First-principles data

| compound | space group | case | theory | remark | result |
|---|---|---|---|---|---|
| InGaZnO4 in the amorphous state | - | Zn atom (with a share of the trapped electrons; neighbours O at 1.97 and 2.07 Å; H at 2.02 Å; nearest metal In at 2.75 Å; 1.91 Å from the defect) at an O vacancy holding one H (charge -1; as H on metal; the missing O was bonded to 1 Ga and 2 Zn; nearest metals Ga at 1.7 Å, Zn at 1.9 Å, Zn at 2.1 Å, Ga at 3.2 Å and Ga at 3.6 Å) | r²SCAN | a learned potential made the glass; it may ionize in a larger cell; metals trap two of the electrons, and in HSE06 such forms are almost never as stable as charge +1 | increase in s-electron count within the atomic sphere relative to the same atom without the defect 0.07 |
| TiAl2 | Cmmm | a < b setting | r2SCAN + Boltzmann transport | this method missed its lab check | ρ_a(673 K), phonon-limited 30.5 μΩ cm; ρ_ph along the b axis at 673 K 43.6 μΩ cm; ρ_ph along the c axis at 673 K 54.2 μΩ cm; orientationally averaged phonon-limited resistivity at 673 K 40.5 μΩ cm |
| the gas-phase addition Mo((CH3)3CN)2(N(CH3)2)2 + NH3 → Mo((CH3)3CNH)((CH3)3CN)(N(CH3)2)2(NH2) | - | - | PBE0-D3(BJ)//ωB97X-D3(BJ) | not checked against measurements | H(products) − H(reactants) at 298 K 29.5 kJ mol⁻¹ |
| gas-phase reaction Zn(vinyl)2 → Zn(vinyl) + vinyl | - | - | PBE0-D3(BJ) | - | reactant Zn-C distance to the leaving group 1.910 Å; total Wiberg-Mayer bond index to the leaving ligand 0.53; relaxed force constant of the dissociating bond 245 N/m; q_Bader(leaving ligand) in the reactant -0.43 e; electronic bond dissociation energy without fragment relaxation 369 kJ mol⁻¹ |
| loss of H⁻ from gaseous HCO⁻ to give CO | - | - | ωB97M-V//ωB97X-D3(BJ) | not checked against measurements | dissociation energy D_0 0.20 eV |
| the reaction HCOOH* → COOH* + H* on Ru(10-15) | - | - | optB88-vdW//rev-vdW-DF2 | the same calculation in rev-vdW-DF2 missed its lab check; the saddle is mainly another motion than the bond's breaking | activation barrier relative to the adsorbed reactant 0.19 eV; apparent activation energy relative to the gas-phase reactant -1.10 eV |
| zinc-blende InP | F-43m | F substitutional on P, charge state +2, F relaxed off-center | HSE06 | rough, as a distortion around the defect is nearly unstable | F–In stretching force constant for the 2 nearest In atoms among the neighbors of F and of its initial site 2.2 eV/Å²; radial force constant for the 3rd to 4th shortest F–In contacts (counting In atoms neighbouring F or its unrelaxed site) -0.5 eV/Å² |
| β-Si3N4(0001) with 6.0 NH2 and 6.0 NH per nm² | - | reaction N-H* + Ta(NtBu)(NEt2)3 → N-Ta(NtBu)(NEt2)2* + HNEt2 (first ligand exchange), 1.50 nm² cell | transition-state theory on r2SCAN+rVV10 | this method missed its lab check on barriers | log10(k/s⁻¹) from the adsorbed state at 100 °C -4.5; log10(k/s⁻¹) from the adsorbed state at 200 °C -0.9; log10(k/s⁻¹) from the adsorbed state at 300 °C 1.5; log10(k/s⁻¹) from the adsorbed state at 400 °C 3.2 |
| free-standing (100) slab of monoclinic (P21/c) Hf0.5Zr0.5O2 with 6 cation layers | - | alternating Hf and Zr planes, 1×2 supercell, clean surfaces | r2SCAN+rVV10 | the same calculation in HSE06 missed its lab check; the k-mesh can miss a band edge | bulk-referenced ionization potential (average of the two surfaces) 7.83 eV |
| O out-diffusion at the Pd(111) surface | - | 1.7 O atoms/nm², from the most stable subsurface site within 2.15 Å of the surface to the most stable surface site | BEEF-vdW + harmonic transition-state theory on rescaled rev-vdW-DF2 geometries and vibrations | - | log₁₀[k(200 °C)/s⁻¹] 10.5; log₁₀[k(300 °C)/s⁻¹] 11.0; log₁₀[k(400 °C)/s⁻¹] 11.3 |
| W_3 cluster on monolayer MoTe2 | - | most favorable adsorption geometry found, cluster unreacted with the surface | PBEsol | the same calculation in r2SCAN+rVV10 missed its lab check; the flat form isn't level | formation energy per metal atom (reference: bulk metal) 4.43 eV; E_b/n relative to isolated gas-phase atoms (positive = bound) 4.71 eV |
| monoclinic (P21/c) HfO2 with Ca on 3.12% of the cation sites and compensating vacancies on 1.56% of the O sites | - | clamped to the polar phase's (001) plane at -2% biaxial strain, in its own lowest orientation, one quasi-random Hf31CaO63 cell | r2SCAN+rVV10 | - | β 98.0 degrees; V per cation 33.40 Å^3; (σ_xx + σ_yy)/2 with z along the plane normal, tensile positive -10.0 GPa |